LAK with a full core hole on r2SCAN geometries run on non-crystalline In-Zn oxide of metal composition In:Zn = 2:1, O atom (of a hydroxyl; neighbours In at 2.11 Å (which has 5 O), In at 2.28 Å (6 O); H at 0.994 Å; 0.99 Å from the defect) at interstitial H (charge +1; as a hydroxyl; nearest metals Zn at 2.5 Å, In at 2.6 Å, In at 2.6 Å, Zn at 2.7 Å and In at 2.8 Å), 1 eV broadening, energy scale calibrated to ZnO's measured peak (remark: such values missed their lab check; a learned potential made the glass) finished: O K-edge XANES onset energy at σ = 0.25 Mb = 532.64 eV, intensity-weighted mean energy of the O K-edge absorption (528–548 eV) = 539.22 eV, O K-edge XAS peak position (1st of 2 peaks) = 535.0 eV, photon energy of O K-edge absorption peak 2 of 2 = 539.1 eV
r2SCAN+rVV10//rev-vdW-DF2 run on loss of one O atom from adsorbed MoO₂F₂ to the Mo(110) surface, leaving MoOF₂* and O*, at an aluminum precoverage of 14.3 atoms per nm², 1.12 nm² cell (remark: the same calculation in rev-vdW-DF2 missed its lab check on clean surfaces' barriers; the clean surface was searched harder than the layer) finished: coverage-induced shift of the transition-state energy from its clean-surface value, both relative to the gas phase = 0.99 eV
BEEF-vdW on rev-vdW-DF2 geometries run on uncoated rutile-phase GeO₂(110), ordered monolayer of the alcohol C18H38O (R-OH → RO* + H*, R = octadecyl, H* on a surface anion), 4.2 molecules per nm², 3 per cell (remark: not checked against measurements; sensitive to the slab's thickness; protons moved, so the layer isn't quite the equation's product) finished: grafting energy per molecule from the vapour onto the ungrafted surface (favourable when negative) = -1.87 eV
CCSD(T)//ωB97X-D3(BJ) run on gaseous GaMe2Ph, name: dimethyl(phenyl)gallium (remark: not checked against measurements) finished: vertical ionization energy = 9.15 eV, first adiabatic ionization energy = 8.61 eV, adiabatic electron affinity (AEA) = 0.14 eV, E(neutral) − E(anion) at the anion's equilibrium geometry = 0.87 eV
ωB97M-V/SMD//B3LYP-D4 run on third transition state in the aqueous cleavage of the Ge-Ge bond of Ge(OGeH3)2(GeH3)-GeH3 (a cluster model of germanium under its native oxide) by water, 3 further explicit waters, in pure water, associative path; at this point: H transfer finished: intrinsic atomic orbital (IAO) charge on the Ge center = 1.32 e, IAO-derived partial atomic charge on the Ge being displaced = -0.18 e
r2SCAN+rVV10 run on amorphous GeSe network, reaction Ge-Se + HCl → Ge-Cl + H-Se of one molecule with one Ge-Se bond, at one 2.55 Å bond picked for a low transition state, with the attacked Ge bonded to 2 Se, and the leaving Se to 2 Ge at an angle of 107° to the bond (remark: a learned potential made the glass; the attacked bond doesn't fully break) finished: change in zero-point energy from the isolated gas molecule and empty glass to the transition state = -0.03 eV, ZPE-corrected minus uncorrected reaction energy (both measured from the free gas and the empty glass) = 0.05 eV
r²SCAN run on a-InGaZnO (In:Ga:Zn = 1:3:6), Zn atom (bonded to 4 O at 1.93 to 2.00 Å), defect-free, quenched sample 5 (remark: such values missed their lab check; a learned potential made the glass) finished: zinc-67 quadrupolar coupling C_Q = 19.9 MHz, EFG asymmetry parameter η = 0.35
ωB97X-D3(BJ) run on gas-phase reaction SiH₂ClN(CH₃)₂ + HCl → SiHCl₂N(CH₃)₂ + H₂ finished: singlet TS entropy relative to isolated reactants (T = 298 K, p = 1 bar) = -142.6 J/(mol K), zero-point vibrational energy contribution to the enthalpy of activation from separated reactants along the singlet path = 3.9 kJ mol⁻¹
HSE06 run on gallium nitride, Ga-site Ca adjacent to Ga-site Mg, charge -1, spin 1/2, about Cs symmetry finished: summed spin population Σρ(Ca) = 0.05 electrons, summed spin population Σρ(Ga) = -0.01 electrons, summed spin population Σρ(Mg) = 0.00 electrons, summed spin population Σρ(N) = 0.97 electrons
LC-ωPBE-D3(BJ)/SMD//B3LYP-D4 run on the aqueous cleavage of the Si-N bond of SiF3-NHSi(OH)3 (a cluster model of silicon nitride) by H3PO4, 3 further explicit waters, etchant at 1 mol/L, associative path (remark: this method missed its lab check; another path, with a much lower barrier, may be taken instead; ωB97M-V's Si-N barriers are far below those from measured etch rates) finished: ΔG‡ at 25 °C (maximum rise in G from the reactants or any prior minimum) = 37.4 kJ mol⁻¹, log10 of the per-bond transition state theory rate in s⁻¹ at 25 °C in 1 M etchant = 6.2
DD-RSH-CAM run on bixbyite indium oxide, In-site K, on the 8a site with 6 O neighbours at a mean 2.18 Å (remark: the host's gap may be too wide) finished: E(+1/-1) - E_VBM = 2.01 eV, E_CBM - E(+1/-1) = 1.67 eV
LAK on r2SCAN geometries run on non-crystalline In-Zn oxide of metal composition In:Zn = 5:1, O atom (bonded to 3 In; to 4 In without the defect; 3.34 Å from the defect) at an O vacancy (charge 0; the missing O was bonded to 3 In; nearest metals In at 1.8 Å, In at 1.9 Å, In at 2.4 Å, Zn at 3.0 Å and In at 3.8 Å) (remark: such values missed their lab check; a learned potential made the glass) finished: electric quadrupole coupling constant C_Q of the O-17 nucleus = 3.24 MHz